Computed values

| crystal | symmetry | functional | calculated smallest direct band-gap energy Eg,dir [eV] | calculated band gap in the presence of spin-orbit coupling [eV] |
|---|---|---|---|---|
| GaZnCaSr2AsO4 | No. 129 | HSE06 | 1.27 | 1.17 |